Simulation summary

| compound | system | theory | mean Bader charge of Ce [e] | mean Bader charge of Hf [e] | mean Bader charge of O [e] |
|---|---|---|---|---|---|
| Ce-doped Pbcn HfO$_{2}$ (6.25 cat.% Ce) | film constrained in plane to the (001) net of the polar phase, biaxially strained by -2%, own lowest-energy orientation, alloy modeled by one Hf$_{30}$Ce$_{2}$O$_{64}$ SQS | r²SCAN+rVV10 | 2.44 | 2.73 | -1.36 |